Calculated properties

When the (001) surface of InI [Cmcm] (7.0 Å film) is calculated with HSE06, the conduction band minimum below the vacuum level is 3.23 eV.
We ran PET-OMat-S (machine-learned potential) on v_Sn⁰ (next to 3 Se and 3 Te) in Sn3Se2Te [No. 164] (24-atom simulation cell, with respect to the elemental phases) and found that its ΔEf is 0.65 eV.
We ran BLYP on the (001) surface of ZrSb [P213] (5.6 Å film) (remark: doubtful: it includes the strain energy of another functional's geometry) and found that its specific surface energy is -0.10 J/m².
When a (001) film of ordered Hf0.5Ti0.5O2 (~7 Å thick, indexed on the ordered crystal's axes, outermost O replaced by Te) is calculated with HSE06, the VBM depth below vacuum is 5.37 eV.